DFT results

orthorhombic MgCuO₂ in Pmn2₁, (100) surface plane, 9.9 Å film by PBEsol -> work function 5.00 eV
monoclinic RuPtGeSi in P2₁, (001) surface plane, 4.9 Å film by PBE -> work function 4.39 eV
trigonal ZrWC in P3m1, (112̄0) surface plane, 4.7 Å film by PBE -> work function 3.32 eV
orthorhombic molybdenum diphosphide in Cmc2₁, (100) surface plane, 9.4 Å film by PBEsol -> work function 4.42 eV
CsCl-type MgPd, (110) surface plane, 6.8 Å film by PBE -> work function 4.09 eV
boron phosphide, (110)-cut slab, about 8 Å thick, with Sb for the outermost P by PBE+D3 -> work function 4.17 eV
CoNiAlAs in Pmc21, (010) surface, 17.1 Å film by AM05 -> work function 4.12 eV
MoSSe, Cl substituting for Se in a sheet, 8.33% Cl by LDA -> work function 4.15 eV
NiSi, (010) film, about 8 Å thick by PBEsol -> work function 4.93 eV
TiSi2-type titanium digermanide, (100) surface plane, 6.3 Å film by MS2 -> work function 4.08 eV
D019 YAl3 in P63/mmc, (0001) surface, 9.1 Å film by PBEsol -> work function 3.88 eV
orthorhombic TiMoTe₄ in Pmn2₁, 2D sheet, 2 layers by r²SCAN+D3(BJ) (remark: doubtful) -> work function 5.11 eV